Calculated properties

Crystal, Space group, Case, Functional, Result
Al3PAsSb, Imm2, constrained to the Ga3PAsSb lattice, GGA-PBEsol, calculated energy gap 1.0 eV
InCu2AuSn2, I4mm, -, GGA-PBE, DOS near EF (about ±0.2 eV) 0.425 states/eV per atom